Computed values

Formula & Space group & Case & Functional & Remark & Result \\
\hline
monoclinic hafnia & - & Fe(Hf) defect, in its lowest form at each charge & DFT-HSE06 & the supercell may bias an open shell's anisotropy; not checked against measurements & slope of the formation energy with tensile biaxial strain in the (001) plane (charge -2, Fermi level at the valence band top) -92 meV/%; slope of the formation energy with tensile strain under uniaxial stress along [100] (charge -2, Fermi level at the valence band top) -93 meV/% \\
α-quartz silicon dioxide & - & Au(i) defect, in its lowest form at each charge & DFT-r2SCAN & the supercell may bias an open shell's anisotropy; not checked against measurements & slope of the formation energy with tensile biaxial strain in the (001) plane (charge +2, Fermi level at the valence band top) -55 meV/%; slope of the formation energy with tensile strain under uniaxial stress along [100] (charge +2, Fermi level at the valence band top, minimum over orientations) -42 meV/%; slope of the formation energy with tensile strain under uniaxial stress along [100] (charge +2, Fermi level at the valence band top, maximum over orientations) 16 meV/% \\
InGaZnO4 & P2/m & N on O's site next to Sn on In's site, with its cations ordered, in its lowest form at each charge & DFT-r2SCAN & the pair may not be bound; the supercell may bias an open shell's anisotropy; not checked against measurements & slope of the formation energy with tensile biaxial strain in the (001) plane (charge +1, Fermi level at the valence band top) 89 meV/%; slope of the formation energy with tensile strain under uniaxial stress along [100] (charge +1, Fermi level at the valence band top) 13 meV/% \\
β-silicon nitride & P63/m, hexagonal & Nb(Si) defect, in its lowest form at each charge & DFT-r2SCAN & the supercell may bias an open shell's anisotropy; not checked against measurements & slope of the formation energy with tensile biaxial strain in the (001) plane (charge -1, Fermi level at the valence band top) -242 meV/%; slope of the formation energy with tensile strain under uniaxial stress along [100] (charge -1, Fermi level at the valence band top, minimum over orientations) -165 meV/%; slope of the formation energy with tensile strain under uniaxial stress along [100] (charge -1, Fermi level at the valence band top, maximum over orientations) -20 meV/% \\
alpha-aluminum oxide & R-3c, rhombohedral & Mo(Al) defect, in its lowest form at each charge & DD-r2SCAN & the supercell may bias an open shell's anisotropy; not checked against measurements & slope of the formation energy with tensile biaxial strain in the (001) plane (charge +1, Fermi level at the valence band top) -137 meV/%; slope of the formation energy with tensile strain under uniaxial stress along [100] (charge +1, Fermi level at the valence band top) -48 meV/% \\
monoclinic gallium(III) oxide & - & Mg(Ga) defect, in its lowest form at each charge & DD-r2SCAN & the supercell may bias an open shell's anisotropy; not checked against measurements & slope of the formation energy with tensile biaxial strain in the (001) plane (charge 0) -67 meV/%; slope of the formation energy with tensile strain under uniaxial stress along [100] (charge 0) -15 meV/% \\
m-zirconium dioxide & - & C(O) defect, in its lowest form at each charge & DFT-HSE06 & the supercell may bias an open shell's anisotropy; not checked against measurements & slope of the formation energy with tensile biaxial strain in the (001) plane (charge +3, Fermi level at the valence band top) -17 meV/%; slope of the formation energy with tensile strain under uniaxial stress along [100] (charge +3, Fermi level at the valence band top) 58 meV/% \\